Calculated properties

At the LAK on r2SCAN geometries level, an O atom (bonded to 1 Ga and 3 Zn; 2.62 Å from the defect) at interstitial H (charge +1; as a hydroxyl; nearest metals Ga at 2.3 Å, Ga at 2.4 Å, Zn at 2.6 Å, Zn at 2.6 Å and Ga at 2.9 Å) in amorphous InGaZnO4 (remark: such values missed their lab check; a learned potential made the glass) shows a quadrupole coupling C_Q of ¹⁷O of -2.35 MHz. According to DFT-HSE06, N on O's site in alpha-quartz GeO2 [P3121] (charge 0, spin 1/2, about C1 symmetry, nucleus: Ge with 3 O at 1.74 to 1.75 Å and 1 N at 1.82 Å, 1.82 Å from the atom with the most spin, mean of 2 alike) (remark: the isotropic part lacks core polarization) has a principal ⁷³Ge hyperfine value (smallest in size) of 21.5 MHz, a principal ⁷³Ge hyperfine value (middle in size) of 22.7 MHz and a principal ⁷³Ge hyperfine value (largest in size) of 23.7 MHz. At the r2SCAN+rVV10 level, the reaction Cl* + H* → HCl(g) (recombinative desorption) at neighbouring atoms of two dimers in one row (Si-Cl and Si-H) on H-terminated Si(001)-(2×1) apart from the reaction site, with one subsurface Sb atom directly below the reaction site (2.36 nm² surface cell) shows a Cl-H distance at the transition state (a bond that the reaction forms) of 1.51 Å, a Si-H distance at the transition state (a bond that the reaction breaks) of 1.86 Å, a Si-Cl distance at the transition state (a bond that the reaction breaks) of 3.41 Å and a lower bound on the transition state's imaginary frequency of 131 cm-1. According to transition-state theory on optB88-vdW//r2SCAN+rVV10, the reaction O-H* + HfI4 → O-HfI3* + HI at a full inhibitor layer of trimethoxy(propyl)silane (bound by Si(nPr)(OMe)3 + H* → SiC5H13O2* + CH4O; 2.8 per nm²), less one molecule per cell, on amorphous SiO₂ with 4.1 OH/nm² (A = 1.45 nm², P = 10 Pa) (remark: not checked against measurements; one patch of a glass that a learned potential made; the slab has a lower form; with estimated vibrations) has a Arrhenius activation energy of the reaction from the adsorbed state (250 °C) of 0.59 eV, a log10 of the rate constant of the reaction from the adsorbed state in s⁻¹ (250 °C) of 7.5, a log10 of the reverse rate constant in s⁻¹ (250 °C) of 8.8, a log10 of the rate constant of desorption of the gaseous product in s⁻¹ (250 °C) of 12.2 and a log10 of the reaction probability per collision (250 °C) of 0.0.